First-principles data

* TaW2Ge (space group Ama2): r2SCAN meta-GGA computed energy band gap 0.0 eV
* orthorhombic CoFe2WP2 (space group Pmn21): r2SCAN meta-GGA largest local moment 2.85 μB, magnetization 0.80 T, magnitude of the spin polarisation P at the Fermi energy 5 %, E(lowest non-FM order) − E(FM) 37 meV per magnetic atom
* Ni4O3(OH)2 (space group P-3m1): r2SCAN+U+rVV10 elastic shear modulus 72 GPa, modulus of elasticity in tension 182 GPa
* tetragonal Ga2CuCo3Ti2 (space group P4/nmm): DFT (PBEsol) ρ 8.09 g/cm3, E_hull (compound itself excluded from the hull) 5 meV per atom, density of states at the Fermi energy 0.49 per eV per atom
* tetragonal In2FeSi (space group P4/nmm): r2SCAN meta-GGA V/N 18 Å³/atom
* monoclinic Mo3GaN5 (space group Cm): r2SCAN meta-GGA ρ 7.42 g/cm3, E_hull (compound itself excluded from the hull) 257 meV per atom, cohesive energy of the solid 5.18 eV atom⁻¹, density of states at the Fermi energy 0.28 per eV per atom
* Cu2GeO4 (space group P4/nmm): r2SCAN+U computed energy band gap 2.0 eV
* cubic Ga2Co21B6 (space group Fm-3m): r2SCAN meta-GGA largest local moment 2.09 μB, magnetization 1.08 T, magnitude of the spin polarisation P at the Fermi energy 59 %, E(lowest non-FM order) − E(FM) 26 meV per magnetic atom